PBE gives NiSi2 in Fm-3m a lowest zone-centre optic mode frequency (negative when imaginary) of 303.4 cm-1. PET-OMat-S (machine-learned potential) predicts that Fe3Pd3Pt2 in P-4m2 has a Voigt–Reuss–Hill shear modulus of 62.29 GPa, a Young's modulus E in the Hill approximation of 163.0 GPa, a single-crystal elastic constant C11 of 189.0 GPa, a single-crystal elastic constant C12 of 130.4 GPa, a single-crystal elastic constant C13 of 109.7 GPa and a single-crystal elastic constant C33 of 201.3 GPa. r²SCAN gives InGaAl2N4 in Pm a cell volume per atom of 11.8 Å³/atom. PBEsol predicts that ordered Sn1.5Ge0.5C in I-4m2 (+2% uniaxial strain along [110], other dimensions held) has an average nearest-neighbor distance of 2.302 Å, a shortest C nearest-neighbour distance of 2.243 Å and a longest C–X distance (X = first-shell neighbor) of 2.265 Å. PBEsol gives BiFeKLaO6 in F-43m a calculated VBM–CBM gap of 0.00 eV. PBE gives an atomically thin sheet of ordered MoS0.5Se1.5 (+4% uniaxial strain along a shortest lattice vector) an E(ε) − E(0) of 14.41 meV per atom and an in-plane uniaxial stress (+ tensile, − compressive) of 3.628 N/m. PET-MAD-S 1.6 (machine-learned potential) gives PbSn in F222 (+1% biaxial strain in the (100) plane) a cell volume per atom of 30.6 Å³/atom. PET-OMat-S (machine-learned potential) gives Ta3V8W in R3m (-1.2% biaxial strain in the (0001) plane) an E(ε) − E(0) of 3.289 meV per atom and an average in-plane normal stress (+ tensile, − compressive) of -3.077 GPa. r²SCAN+D3(BJ) predicts that Al3As2Sb in P3m1 (+0.75% uniaxial strain along [0001]) has an E(ε) − E(0) of 0.548 meV per atom and a uniaxial stress σ (positive in tension) of 0.950 GPa. PBEsol gives copper(I) chromite in C2/m (+1% biaxial strain in the (001) plane) a magnetization M of 0.00 μ_B/atom. r²SCAN gives MoSi6W2 in C222 (-0.8% biaxial strain in the (100) plane) a lattice constant a of 4.600 Å, a unit-cell edge length b of 7.877 Å, a c-axis length of 6.547 Å, a density ρ of 8.850 g/cm3, an average nearest-neighbor distance of 2.543 Å and a shortest Mo nearest-neighbour distance of 2.554 Å. r²SCAN predicts that GeSe3Sn2 in P-3m1 has a cell volume per atom of 25.3 Å³/atom. r²SCAN predicts that AgCoNi in P3m1 (remark: doubtful) has a D(E) averaged from about 0.4 eV below to about 0.4 eV above E_F of 0.903 states/eV per atom and a maximum spin magnetic moment on a single atom of 1.966 μB. PBEsol gives AlI8Mg2Tl in Cmmm a density ρ of 4.888 g/cm3, an average nearest-neighbor distance of 2.864 Å, a lattice constant a of 9.689 Å, a unit-cell edge length b of 10.09 Å, a c-axis length of 9.000 Å and a ⟨d_NN⟩ (Al site, 6-fold coordination) of 2.798 Å. MACE-MPA-0 (machine-learned potential) gives Hf2S6Zr in P-3m1 a cell volume per atom of 20.3 Å³/atom. PBEsol gives ordered In0.5GaAl0.5Se3 in R3 (+2.4% biaxial strain in the (0001) plane) a (0001) out-of-plane strain of -1.851 %. PBEsol gives m-hafnium dioxide (+1.5% biaxial strain in the (001) plane, other dimensions held) a conduction-band effective mass of 1.35 m_0. PBE gives HNi2 in R-3m (spins alternating (0001) planes) (remark: doubtful) a D(E) averaged from about 0.4 eV below to about 0.4 eV above E_F of 1.057 states/eV per atom. PBE gives CaHBO3 in P21/c (+2% biaxial strain in the (001) plane, other dimensions held) a conduction-band effective mass of 0.52 m_0. HSE06@PBE gives orthorhombic perovskite barium plumbate a calculated VBM–CBM gap of 0.48 eV. PBEsol gives ordered Hf1.5Zr0.5N in Amm2 (at 20 GPa) a D(E) averaged from about 0.2 eV below to about 0.2 eV above E_F of 0.425 states/eV per atom. r²SCAN predicts that Ge2Si4Ta3 in Fmm2 has a heat of formation of -0.27 eV atom⁻¹. PET-OMAD-S (machine-learned potential) predicts that GeC in Cm (+2.4% uniaxial strain along [010]) has a cell volume per atom of 12.5 Å³/atom. LAK predicts that ordered Cd0.25Mg0.75O in P-4m2 has a calculated VBM–CBM gap of 2.35 eV. rigid-ion Morse (force field) gives ordered Ba0.5Sr0.5Zr0.5Ti0.5O3 in Pmmm (-2.4% uniaxial strain along [010]) an E(ε) − E(0) of 6.496 meV per atom and a uniaxial stress σ (positive in tension) of -6.500 GPa. PBE+D3 gives AuLi2Mg3 in P-3m1 (+1.5% biaxial strain in the (10-10) plane) a D(E) averaged from about 0.2 eV below to about 0.2 eV above E_F of 0.340 states/eV per atom, an E(ε) − E(0) of 2.225 meV per atom and an average in-plane normal stress (+ tensile, − compressive) of 1.202 GPa. r²SCAN predicts that CGeSnTa in P3m1 has a D(E) averaged from about 0.2 eV below to about 0.2 eV above E_F of 0.461 states/eV per atom. LDA predicts that rubidium fluorosulfite in P21/m (+2% biaxial strain in the (001) plane, other dimensions held) has a calculated minimum direct band gap of 4.088 eV. MACE-MPA-0 (machine-learned potential) predicts that ordered Ca0.5Sr0.5SnO3 in P4/mmm (at 3 GPa) has a cell volume per atom of 13.4 Å³/atom. LDA predicts that Br2Cd3Cl2F2 in Fmmm (+1% uniaxial strain along [001]) has a conduction-band effective mass of 0.28 m_0. PBE+U predicts that CoF6InK in Imma has a magnetization M of 0.33 μ_B/atom. PBEsol predicts that Pd in Cmcm has a D(E) averaged from about 0.2 eV below to about 0.2 eV above E_F of 1.646 states/eV per atom, an average band velocity magnitude at E_F of 3.179 10⁵ m/s and a structural energy difference relative to the I4/mmm form of 123.4 meV per atom.